DFT results

Crystal & Space group & Case & Theory & Remark & Result & lab value \\
\hline
tetragonal BeCdGe$_2$As$_4$ & No. 82 & - & PET-OMat-S (machine-learned potential) & - & E$_f$ -0.09 eV/atom & - \\
tetragonal AuMg$_4$ & No. 139 & - & HSE06 & doubtful: it relaxed to a cell whose proportions differ from the given one's by over 8% & frequency of the lowest Γ-point optical mode (negative values denote imaginary frequencies) 81.30 cm^-1 & - \\
rhombohedral ordered Sn$_{0.125}$Si$_{0.875}$ & No. 160 & biaxially strained by -2% in the (0001) plane & PBEsol & - & strain energy 10.13 meV atom⁻¹; average of the two in-plane principal stresses (tension taken as positive) -3.854 GPa & - \\
tetragonal Ba$_2$ZrGeO$_6$ & No. 123 & - & r2SCAN & - & E$_f$ -3.02 eV/atom & - \\
rhombohedral Pb$_4$SnSe$_2$Te$_3$ & No. 160 & biaxially strained by -1.5% in the (0001) plane & MACE-MPA-0 (machine-learned potential) & - & strain energy 2.543 meV atom⁻¹; average of the two in-plane principal stresses (tension taken as positive) -0.827 GPa & - \\
monoclinic Ca$_2$FeCo$_3$Si$_2$P$_2$ & No. 5 & biaxially strained by -1.2% in the (001) plane & LAK & - & DOS within ~0.2 eV of E$_F$ 0.349 states/eV per atom & - \\
BaZnGa2Al & I-4m2 & -1% uniaxial strain along [001] & PBEsol & - & volume 21.3 Å³ per atom & - \\
NaCl-type InSe & - & +1% strain applied along the [001] axis & r2SCAN & - & DOS within ~0.2 eV of E$_F$ 0.472 states/eV per atom; mean magnitude of the group velocity on the Fermi surface 8.580 10⁵ m/s; strain energy 0.002 meV atom⁻¹; tension-positive uniaxial stress 0.194 GPa & - \\
Pd4Ag3Au & R-3m & - & r2SCAN & - & calculated E$_g$ 0.00 eV & - \\
rhombohedral Cs$_2$Rb$_2$BeP$_2$ & No. 166 & - & PBEsol & - & directional harmonic mean hole mass ⟨1/m$_h$*⟩⁻¹ 1.301 m0; VRH shear modulus G 6.55 GPa; E$_{Hill}$ 17.31 GPa; elastic tensor component C$_{11}$ 27.08 GPa; elastic tensor component C$_{12}$ 11.71 GPa; elastic tensor component C$_{13}$ 7.96 GPa & - \\
hexagonal Ga$_2$S$_3$ & - & biaxially strained by -1% in the (0001) plane & r2SCAN & - & frequency of the lowest Γ-point optical mode (negative values denote imaginary frequencies) 44.96 cm^-1; average ε$_∞$ 5.532; static refractive index n(0) averaged over directions 2.352; n$_e$ − n$_o$ 0.034 & unstrained Ga2S3 (β, monoclinic, Cc): size of the birefringence 0.0239 (single crystal); unstrained Ga2S3 (γ, F-43m): electronic permittivity 5.8 (298 K, infrared reflectivity) \\
tetragonal Cu$_2$Ag & No. 129 & fixed Cu$_2$Sn cell & r2SCAN & - & average nearest-neighbour interatomic distance 2.549 Å; mean bond length between the Ag site and its 9 nearest neighbours 2.769 Å & - \\
monoclinic PtSBr$_2$ & No. 11 & biaxially strained by -1% in the (100) plane & rVV10 & - & frequency of the lowest Γ-point optical mode (negative values denote imaginary frequencies) 36.67 cm^-1 & - \\
ZrNbC & P-62m & on the lattice of ZrWC & HSE12+SOC & - & DOS within ~0.2 eV of E$_F$ 0.386 states/eV per atom & - \\
tetragonal AgAcPb$_2$Se$_4$ & No. 139 & - & PBEsol & - & Debye temperature derived from elastic moduli 184.6 K & - \\
monoclinic K$_2$Ag$_2$ThS$_4$ & No. 12 & +0.8% strain applied along the [100] axis & SevenNet-0 (machine-learned potential) & - & frequency of the lowest Γ-point optical mode (negative values denote imaginary frequencies) 49.33 cm^-1 & - \\
orthorhombic Cs$_3$TaS$_2$Se$_2$ & No. 42 & biaxially strained by +2% in the (001) plane & DD-r²SCANH & - & calculated direct gap E$_g$,dir 4.600 eV & - \\
MgZn2O3 & I4/mmm & at 4.5 GPa & PET-MAD-S 1.6 (machine-learned potential) & - & isotropic average of the lattice thermal conductivity tensor at 300 K 17.47 W/(m·K); 300 K lattice thermal conductivity (LTC) transverse to the c axis 18.95 W/(m·K); isotopically pure lattice thermal conductivity κ$_{pure}$ at 300 K, averaged over x, y and z 17.85 W/(m·K) & - \\
tetragonal Na$_2$LiTaS$_4$ & No. 111 & - & rSCAN & doubtful & directional harmonic mean hole mass ⟨1/m$_h$*⟩⁻¹ 3.605 m0 & - \\
hexagonal Zr$_2$InN & No. 194 & - & HSE06 & - & frequency of the lowest Γ-point optical mode (negative values denote imaginary frequencies) 66.59 cm^-1 & - \\
trigonal ordered In$_{0.5}$Ga$_{0.5}$P$_{0.25}$As$_{0.75}$ & No. 156 & - & PBEsol & without LO-TO splitting & maximum zone-center phonon frequency (no LO-TO splitting) 321 cm^-1 & - \\
monoclinic CsKAg$_2$ZrS$_4$ & No. 3 & biaxially strained by +2.4% in the (010) plane & HSE06 & - & calculated E$_g$ 2.82 eV & - \\
rhombohedral LuAgSSe & No. 166 & biaxially strained by +3% in the (11-20) plane & PBEsol & - & volume 22.0 Å³ per atom & - \\
tetragonal MgNb$_2$Ti & No. 123 & - & HISS+SOC & - & calculated E$_g$ 0.00 eV & - \\